Calculated properties

r2SCAN+rVV10 run on α-quartz SiO2(0001) with 9.7 geminal silanols per nm², etch step (*O)2Si(OH)2 + HCOOH(g) → (*O)Si(OCHO)(OH)2 + *OH (HCOOH breaking the Si-O back bond), 1.44 nm² cell (remark: charges from the smooth valence density) finished: combined Bader charge at the saddle point of the atoms originally in the gas phase = -0.11 e, overall Bader (AIM) charge on the atoms of gas-phase origin with the products adsorbed on the surface = -0.12 e
r2SCAN+rVV10 run on bare (0001) surface of β-Si3N4, etch step CF3I(g) → CF2 (on 1 N) + F (on 1 Si) + I (on 1 Si) (CF3I breaking its C-I bond), 1.50 nm² cell (remark: the surface is metastable, as it has a lower form; charges from the smooth valence density) finished: combined Bader charge at the saddle point of the atoms originally in the gas phase = -0.15 e, overall Bader (AIM) charge on the atoms of gas-phase origin with the products adsorbed on the surface = -0.36 e